First-principles data

When a single Cu adatom on Cu(110) at +3% biaxial strain is calculated with r2SCAN+rVV10 (remark: this method missed its lab check on metal adatoms), the energy of adsorption from the free atom (negative for stable adsorption) is -3.773 eV.
We ran transition-state theory on r2SCAN+rVV10 on the etch step *PtF5 + *F → PtF6(g) (the Pt is an adatom, and takes F from the terrace) on Pt(111) with its terrace covered by 8.4 F per nm² (1.07 nm² cell) (remark: not checked against measurements; its electronic state is in doubt; the products lie above the transition state) and found that its log10 of the rate constant of crossing the barrier in s⁻¹ from the start of the path, 25 °C is -4.8, its log10 of the rate constant of crossing the barrier in s⁻¹ from the start of the path, 250 °C is 2.6 and its log10 of the rate constant of crossing the barrier in s⁻¹ from the start of the path, 600 °C is 6.5.
When HfCl4 adsorbed on a full inhibitor layer of butanethiol (bound by BuSH + OH* → C4H9S* + H2O; 4.1 per nm²), less one molecule per cell, on amorphous MoO$_{3}$, OH coverage 4.1 nm⁻² (native MoOx model) (1.46 nm² cell) is calculated with rev-vdW-DF2//r2SCAN+rVV10 (remark: not checked against measurements; one patch of a glass that a learned potential made), the energy of molecular adsorption, with negative values meaning bound is -1.12 eV.
When Pt at the coincidence interface of Cu(111) with Ru(0001) (one solute atom per 0.72 nm², matched at 13:12 surface cells, rotated by 16.1°, Ru strained by -2.7% and -2.7%) is calculated with r²SCAN (remark: not checked against measurements; an idealized interface, with no sites tried inside the Ru), the ΔE$_{seg}$ for the most stable segregation site, bulk Cu substitutional reference (negative = attractive) is 0.04 eV.
We ran scalar-relativistic CCSD(T) on the Sr–Ba pair (neutral atoms, isolated) (lowest electronic state found, relative to the separate atoms) (remark: not checked against measurements) and found that its interaction potential at an internuclear distance of 3.25 Å is 1.225 eV and its interaction potential at an internuclear distance of 3.5 Å is 0.834 eV.
We ran r2SCAN-D4/SMD//B3LYP-D4 on NH$_{4}$⁺-assisted Si–Ge cleavage by aqueous HF$_{2}$⁻ in the Si(GeH$_{3}$)(OH)$_{2}$-GeH$_{3}$ model of SiGe (3 further explicit waters, etchant at 1 mol/L, its parts already together, associative path) (remark: this method missed its lab check) and found that its Gibbs free energy of the reactant complex relative to the separated reactants at 25 °C is 7.8 kJ mol⁻¹, its G$_{rel}$ of the 1st TS (forming Si–F bond, 25 °C, zero at separated reactants) is 40.1 kJ mol⁻¹, its free-energy difference at 25 °C (first intermediate, an adduct, minus separated reactants) is 29.5 kJ mol⁻¹, its Gibbs free energy of TS2 (Si–Ge bond cleavage) relative to the separated reactants at 25 °C is 35.1 kJ mol⁻¹, its free energy of intermediate 2, with the bond cleaved and a new group on the centre, relative to the isolated reactants at 25 °C is 19.3 kJ mol⁻¹ and its Gibbs free energy of TS3 (3 H transfers) relative to the separated reactants at 25 °C is 13.5 kJ mol⁻¹.
We ran PBEsol + Landauer transport on the bcc Mo Σ7(321)[$\bar{1}$11] symmetric tilt GB with B solute (interstitial, 1.08 solute atoms per nm²) (remark: the same calculation in r2SCAN missed its lab check on pure metals' clean boundaries; may not be converged) and found that its increase in resistance-area product over the clean boundary is -0.003 fΩ m², its ASR (area-specific resistance) is 0.736 fΩ m², its average electron reflection coefficient is 47.6 % and its G/A (Landauer) is 0.6465 ×10¹⁵ S/m².
When the zinc interstitial in Si$_{2}$ON$_{2}$ (disilicon dinitride oxide) (Cmc2$_{1}$, No. 36) is calculated with HSE (remark: a lower state may be missing; the host's gap may be too narrow; this method missed its lab check), the (2+/+) defect level above the top of the valence band is 3.00 eV, the (2+/+) defect level below the bottom of the conduction band is 3.60 eV, the (+/0) defect level above the top of the valence band is 3.45 eV, the (+/0) defect level below the bottom of the conduction band is 3.14 eV, the (0/2−) defect level above the top of the valence band is 5.77 eV and the (0/2−) defect level below the bottom of the conduction band is 0.83 eV.
We ran r²SCAN on P on Si's site in 4H-SiC (P63mc) (4H polytype, charge +1, C3v symmetry) and found that its average distance between the defect P atom and 4 neighboring C atoms is 1.821 angstrom and its total magnetic moment (spin contribution) is 0 μ_B.
When gaseous CFBrI2⁺ (doublet, rearranged, cation of: bromofluorodiiodomethane) is calculated with ωB97X-D3(BJ), the Hirshfeld spin population on the Br atom is 0.00 and the Hirshfeld atomic spin population of each I is 0.49.
We ran optB88-vdW//rev-vdW-DF2 on splitting of chemisorbed AlH$_{2}$(CH$_{3}$) into adsorbed AlH(CH$_{3}$) and a hydrogen adatom on Al-terminated Al$_{3}$Ta(110) (remark: this method puts whole depositions too far uphill) and found that its energy of reaction with all species adsorbed separately is 0.73 eV.
When a silver atom occupying an aluminum lattice site in beta-nickel monoaluminide is calculated with r²SCAN (remark: not checked against measurements), the diagonal component of the isotropic elastic dipole tensor, P$_{11}$ = P$_{22}$ = P$_{33}$ (positive for lattice expansion) is 4.6 eV.
We ran r2SCAN with spin–orbit coupling on LaNiSn (Pnma) (r2SCAN structure, axes b < c < a) and found that its ballistic conductance per unit area across the (111) plane is 0.324 ×10¹⁵ S/m².
We ran r2SCAN + Boltzmann transport with a constant relaxation time on L12 MgAg$_{3}$ (r2SCAN structure) (remark: this method missed its lab check on Hall coefficients for a constant mean free path) and found that its ordinary low-field Hall coefficient R$_{H}$ at 295 K (negative for electrons) is -0.478 ×10⁻¹⁰ m³/C.
We ran harmonic transition-state theory on r2SCAN+rVV10//rev-vdW-DF2 on the decomposition step of surface-bound cyclic C(CHCH$_{2}$)CHCHCHCH to cyclic C(CHCH)CHCHCHCH plus adsorbed H on Ir(211) (remark: the same calculation in rev-vdW-DF2 missed its lab check on barriers) and found that its log10(k$_{f}$/s⁻¹) at 200 °C is 7.3, its log10(k$_{f}$/s⁻¹) at 300 °C is 8.3, its log10(k$_{f}$/s⁻¹) at 400 °C is 9.0 and its log₁₀(k_−1/s⁻¹), reverse step, per site with θ = 1 for each reacting adsorbate, T = 300 °C is 7.2.
When an O vacancy holding one H (charge 0; as H on metal; the missing O was bonded to 3 In and 1 Ga; nearest metals Ga at 1.8 Å, In at 2.2 Å, In at 2.4 Å, In at 2.8 Å and Ga at 3.0 Å) in amorphous In-Ga-O with In:Ga = 1:2 is calculated with HSE (remark: not checked against measurements; a learned potential made the glass), the energy relative to the average of the two neighboring charge states (positive if this form is never stable) is 1.01 eV.
When single V atom on free-standing ML 1H-MoS$_{2}$ with a pair of nearest-neighbour vacant S columns is calculated with rev-vdW-DF2 on r2SCAN+rVV10 geometries (remark: the same calculation in r2SCAN+rVV10 missed its lab check), the adsorption energy at the most stable site, relative to the isolated atom (positive = bound) is 5.10 eV, the saddle-point energy for permeation relative to the free atom is -3.32 eV, the ΔE at the most stable site, relative to an adatom on the defect-free sheet is -2.44 eV and the transition-state energy for passing through the sheet, relative to an adatom on the pristine sheet is -0.66 eV.
We ran HSE on a substitutional aluminum dopant next to a substitutional gold dopant in diamond cubic silicon (Fd$\bar{3}$m, No. 227) (net spin 1 μB at charge +1 and 2 μB at charge 0) (remark: the spin is unsure; such barriers missed their lab check, and real ones can be far lower) and found that its E$_{b}$ (Marcus), hole capture, q = 0 is 0.02 eV.
When an In atom (bonded to 6 O; 2.80 Å from the defect) at interstitial H (charge -1; as a hydroxyl; nearest metals In at 2.5 Å, Zn at 2.7 Å, In at 2.8 Å, In at 2.8 Å and In at 3.1 Å) in amorphous In-Ga-Zn oxide (In:Ga:Zn = 2:1:3) is calculated with r²SCAN (remark: such values missed their lab check, which had only other elements; a learned potential made the glass; it may ionize in a larger cell; metals trap two of the electrons, and in HSE06 such forms are almost never as stable as charge +1; includes a lasting rearrangement of the glass), the indium-115 quadrupolar coupling C_Q is 218 MHz and the asymmetry parameter of the nuclear quadrupole interaction is 0.38.
We ran DD-r2SCAN on Ca on Al's site in alpha-Al2O3 (R-3c) (net spin 1 μB at charge 0 and 0 μB at charge -1) (remark: such values missed their lab check) and found that its lattice relaxation energy in charge state 0, starting from the relaxed structure of charge state -1 is 1.42 eV, its electron–phonon coupling strength (Huang–Rhys factor) in charge state 0, from the geometry of charge state -1 is 22, its effective mode energy in charge state 0, one-dimensional 0/-1 configuration coordinate is 57 meV, its lattice relaxation energy in charge state -1, starting from the relaxed structure of charge state 0 is 1.90 eV, its electron–phonon coupling strength (Huang–Rhys factor) in charge state -1, from the geometry of charge state 0 is 27 and its effective mode energy in charge state -1, one-dimensional 0/-1 configuration coordinate is 65 meV.
When a nitrogen atom occupying an oxygen lattice site next to the hydrogen interstitial in monoclinic hafnium oxide (on the O site with 3 Hf neighbours at a mean 2.08 Å, net spin 1 μB at charge +1 and 0 μB at charge 0) is calculated with r2SCAN + one-dimensional multiphonon theory with HSE06 coupling (remark: one charge is never the lowest (negative U); the host also self-traps holes; from an extrapolated curve; other routes probably dominate; such values missed their lab check badly, and real capture can be far faster), the direct multiphonon-emission cross section for valence-band hole capture at 300 K, q = 0 is 5.6e-18 cm².
When three-coordinated Si defect (2 × Si, 1 × O neighbors) near the interface of Si(001) with Al$_{2}$O$_{3}$ (0.6 Å into the Si from interface 2, the lower (001) face of Si against Al2O3, total charge +1, reaction: Si-H + H on an anion → bare Si + H2) is calculated with HSE (remark: one path at one site in one model; this method missed its lab check), the activation energy for the reverse reaction, E$_{a}$,r is 0.29 eV.
When the reaction Si2H6(g) → Si2H5* + H* (dissociative adsorption) at the two atoms of one dimer (bare Ge and bare Ge) on (001)-oriented silicon substrate with a clean 2×1 germanium cap three atomic layers thick (2.36 nm² cell) is calculated with HSE06-D3(BJ)//r2SCAN+rVV10 (remark: r2SCAN+rVV10 missed its lab check on barriers), the ΔE‡ (from the adsorbed state) is 0.59 eV, the E$_{TS}$ − E(separated reactants) is -0.15 eV, the backward reaction barrier is 1.79 eV and the overall energy barrier (largest rise from any state to a later one) is 0.59 eV.
We ran optB88-vdW//rev-vdW-DF2 on an adlayer of CH3O on Al/Sc-terminated Al3Sc(111) (1.16 nm² cell) (remark: not checked against measurements; the surface itself rearranges; at best metastable in rev-vdW-DF2) and found that its mean formation energy per adsorbate at 11.2 per nm², referenced to CH$_{4}$(g), H$_{2}$O(g) and H$_{2}$(g) is -0.17 eV.
We ran r²SCAN on an indium atom occupying a titanium lattice site in rock-salt titanium nitride (remark: not checked against measurements) and found that its Ω$_{rel}$ is 6.8 Å3, its rate of change of formation energy with (001) in-plane biaxial tensile strain is -196 meV/% and its slope of defect formation energy vs. axial tensile strain, uniaxial stress in the [100] direction is -80 meV/%.
When the gas-phase dissociative ionization e⁻ + GeMe2 → GeMe + CH3⁺ + 2 e⁻ is calculated with CCSD(T)//ωB97X-D3(BJ) (remark: not checked against measurements; a structure keeps a stray imaginary mode), the minimum energy thermochemically required for the reaction at 0 K is 12.54 eV.
When N$_{2}$H$_{4}$(ads) → NH$_{2}$NH(ads) + H(ads) on acetylacetonate-covered Ru(0001) (2.5 ligands/nm²) (1.59 nm² cell, acac: acetylacetonate) is calculated with r2SCAN+rVV10//rev-vdW-DF2 (remark: the same calculation in rev-vdW-DF2 missed its lab check on clean surfaces' barriers; the barrier may be too high, as the path starts above the reactants' lowest state), the activation barrier relative to the adsorbed reactant is 1.27 eV and the E$_{a}$ of the reverse step, with the products adsorbed apart as the reference is 0.82 eV.
We ran r²SCAN on planar-constrained hexagonal h-GaN with 25% of the cations replaced by Ca and 25% by Hf (stress-free, one quasi-random Ga24Ca12Hf12N48 cell) (remark: not checked against measurements) and found that its unit-cell parameter a is 3.606 angstrom and its c-axis lattice constant is 4.696 angstrom.
When an H atom (of a hydroxyl; nearest O at 0.979 and 2.12 Å; its O has Ga at 2.02 Å (which has 5 O), Zn at 2.07 Å (4 O), In at 2.48 Å (6 O)) at interstitial H (charge +1; as a hydroxyl; nearest metals Ga at 2.5 Å, Zn at 2.6 Å, In at 2.8 Å, In at 2.8 Å and In at 3.0 Å) in amorphous In-Ga-Zn-O (In:Ga:Zn = 2:2:1) is calculated with LAK on r2SCAN geometries (remark: such values missed their lab check, which had only other elements; a learned potential made the glass), the quadrupolar coupling C_Q(²H) is 0.258 MHz and the asymmetry parameter of the nuclear quadrupole interaction is 0.07.
When RuF5* → RuF4* + F* on the Al-terminated RuAl(100) surface is calculated with harmonic transition-state theory on optB88-vdW//rev-vdW-DF2 (remark: the same calculation in rev-vdW-DF2 missed its lab check on barriers; it probably has a faster way to split), the log10(k$_{f}$/s⁻¹) at 200 °C is 7.1, the log10(k$_{f}$/s⁻¹) at 300 °C is 8.3, the log10(k$_{f}$/s⁻¹) at 400 °C is 9.1, the log₁₀(k_−1/s⁻¹), reverse step, per site with θ = 1 for each reacting adsorbate, T = 300 °C is -8.8 and the common logarithm of the reaction probability per molecule striking the surface from the gas at 300 °C is 0.0.
When the polar Pca2₁ phase of Hf$_{0.5}$Zr$_{0.5}$O$_{2}$ with 3.12 cat.% Be and compensating vacancies on 1.56% of O sites (stress-free, one quasi-random Zr16Hf15BeO63 cell) is calculated with r2SCAN+rVV10, the mass density is 7.970 g cm⁻³ and the effective frequency of the polar phonons is 309 cm-1.
We ran HISS on an O vacancy with added NH near the a-Al$_{2}$O$_{3}$/a-In$_{3}$GaZn$_{2}$O$_{8}$ interface (0.4 Å into the amorphous In3GaZn2O8 from interface 1) (remark: one site in one model; the glass itself may hold the carrier; includes a wider rearrangement of the stack; the same calculation in HSE06 missed its lab check) and found that its +4/+3 trap level above the valence band edge of amorphous In$_{3}$GaZn$_{2}$O$_{8}$ is 0.67 eV.